DFT-PBEsol predicts that ScNbRuIn (P4mm) (remark: without LO-TO splitting) has a top zone-centre optical mode of 244 cm⁻¹. DFT-HSE06 gives Ca5N2SeS (Cm) a volume of 21.4 A^3/atom. DFT-r2SCAN gives Ca4Mn3Zn (Pmm2) (at 4.5 GPa) a magnetic moment of 1.39 μB/atom. HSE06+D3 gives hexagonal BCl$_{3}$ (boron trichloride) (P6$_{3}$/m, no. 176) (at 8 gigapascals) a volume of 18.4 A^3/atom.